{"compound": "InGa3As2Bi2", "space_group": "Amm2", "method": "DFT-PBEsol", "elastic Debye temperature θD [K]": 206.1}
{"compound": "PtNb3Ta", "space_group": "Cmmm, No. 65", "method": "PET-MAD-S 1.6 (machine-learned potential)", "B0 [GPa]": 154}
{"compound": "AlAg6Zn", "space_group": "P-6m2, No. 187", "method": "MACE-MPA-0 (machine-learned potential)", "mean atomic volume [Å^3/atom]": 17.1}
{"compound": "Sn2AuCu2", "space_group": "P3m1, No. 156", "method": "DFT (r2SCAN)", "ΔHf [eV/atom]": 0.06}